Calculated properties

rhombohedral Fe₅Co₂(10-11) slab in R-3m, rhombohedral, slab thickness = 10.1 Å by r²SCAN => work function 4.16 eV
rhombohedral Sc₄RhZnGa₂ in R-3m, rhombohedral, neutral vacant Zn site (Va_Zn), 32-atom supercell, elemental reference states by LDA (remark: doubtful: it includes the strain energy of another functional's geometry) => defect formation energy 1.58 eV
tetragonal Hf₂Si (dihafnium silicide) in I4/mcm, tetragonal, Ru-for-Hf substitution (Ru_Hf), 1 out of 16 by MACE-MPA-0 (machine-learned potential) => substitution energy 0.75 eV
Ru2Cl5I in Amm2, Pt substituting for Ru, 1 in 8 by r²SCAN => density of states within about 0.4 eV of the Fermi level 0.571 states/eV per atom
NaBe4As3 in R-3m, neutral As vacancy (8-fold site), 32-atom cell, from the pure elements by HSE06 (remark: doubtful: it includes the strain energy of another functional's geometry) => defect formation energy 3.26 eV
TiCoAl5 in P4/mmm, neutral Ti vacancy, 28-atom cell by GGA-PBEsol => density of states within about 0.4 eV of the Fermi level 0.393 states/eV per atom
Au₃Cu₂, (001)-oriented slab, t_film ≈ 13 Å, surface ∥ parent {111}_tet, Zn replacing the outermost Au by r²SCAN => theoretical band gap 0.00 eV
monoclinic Rb₂LaBiSe₄ in P2/m, monoclinic, neutral Bi-on-La antisite (Bi_La), 32-atom supercell, elemental reference states by GGA-PBEsol => defect formation energy 3.99 eV
Pd4Ag5 in I4/mmm by r2SCAN+D3(BJ) => density of states within about 0.2 eV of the Fermi level 0.328 states/eV per atom
Au2Cu4Sn3Bi3 in P3m1, neutral B interstitial, 36-atom cell, from the pure elements by r²SCAN (remark: doubtful) => defect formation energy 2.40 eV
monoclinic Mg₄Zn₄TeSSe₆ in Cm, monoclinic by HSE06 => theoretical band gap 2.35 eV
tetragonal YPd₄P₂ in P4₂/mnm, tetragonal, neutral Pd-on-P antisite (Pd_P), 28-atom supercell, elemental reference states by SevenNet-l3i5 (machine-learned potential) => defect formation energy 1.13 eV
tetragonal KAgSe in P4/nmm, tetragonal by HSE06 => energy of formation -0.78 eV/atom
triclinic Mo₂NiAl₉ in P1, triclinic by r²SCAN => lattice constant a 4.868 Å, lattice constant b 4.868 Å, lattice constant c 9.057 Å
tetragonal W₃Si₄ in I4/mmm, tetragonal by GGA-PBEsol => volume 13.7 Å³/atom
orthorhombic YPdAs(100) slab in Pnma, orthorhombic, slab thickness = 6.9 Å by GGA-PBEsol => work function 2.62 eV